Computed values

| formula | symmetry | system | method | remark | result |
|---|---|---|---|---|---|
| calcium silver telluride CaAg2Te2 | P-3m1 | - | HSE06 | - | high-frequency relative permittivity 7.60; refractive index 2.76; optical birefringence 0.100; below-bandgap Fresnel reflectance 0.219; electronic polarizability 22.2 Å³ per formula unit |
| chromium vanadium oxide CrVO3 | R-3 | - | r2SCAN+U | - | rms vibrational amplitude of chromium along a single axis at T = 0 K 0.035 Å; rms vibrational amplitude of vanadium along a single axis at T = 0 K 0.036 Å; rms vibrational amplitude of oxygen along a single axis at T = 0 K 0.050 Å |
| scandium trifluoride (ScF3) | P6/mmm | electrons in the conduction band | HSE06 + spin-orbit coupling | - | 600 K Seebeck coefficient when doped to 1e+18 carriers per cubic centimeter -770 uV/K; 600 K Seebeck coefficient when doped to 1e+19 carriers per cubic centimeter -572 uV/K; 600 K Seebeck coefficient when doped to 1e+20 carriers per cubic centimeter -374 uV/K; 600 K Seebeck coefficient when doped to 1e+21 carriers per cubic centimeter -180 uV/K |
| BiAlAsO6 | P-31c | - | HSE06 + spin-orbit coupling | - | undoped electrical conductivity over relaxation time at room temperature 120 ×10¹⁸ per Ω m s; undoped electrical conductivity over relaxation time at 600 K 150 ×10¹⁸ per Ω m s; undoped electrical conductivity over relaxation time at 900 K 160 ×10¹⁸ per Ω m s |
| calcium gallate (CaGa2O4) | P2_1/c | - | r2SCAN | without LO-TO splitting | highest optical phonon frequency at Γ 770 cm-1 |
| silver zinc oxide Ag2ZnO4 | I4_1/a | - | r2SCAN | has imaginary modes; without LO-TO splitting | highest optical phonon frequency at Γ 599 cm-1 |
| zinc tin antimonide (ZnSnSb2) | I-42d | electrons in the conduction band | r2SCAN + spin-orbit coupling | The undoped crystal's own electrons and holes change the coefficient by 10 μV/K or more up to 10¹⁹ per cm³ at 600 K and up to 10¹⁹ at 900 K, and the second set's often at heavier doping and lower temperature too. Those values hang on the gap, and on giving electrons and holes the same relaxation time. r2SCAN usually makes a gap too narrow | 900 K Seebeck coefficient when doped to 1e+18 carriers per cubic centimeter -117 uV/K; 900 K Seebeck coefficient when doped to 1e+19 carriers per cubic centimeter -183 uV/K; 900 K Seebeck coefficient when doped to 1e+20 carriers per cubic centimeter -201 uV/K |
| ordered Hg0.5Zn0.5S | Pmn2_1 | - | r2SCAN | signs depend on the cell's orientation | lattice-mediated part of the Pockels coefficient r51 -6.23 pm/V; lattice-mediated part of the Pockels coefficient r13 -4.26 pm/V; lattice-mediated part of the Pockels coefficient r23 3.19 pm/V; lattice-mediated part of the Pockels coefficient r42 1.84 pm/V; lattice-mediated part of the Pockels coefficient r33 -0.03 pm/V |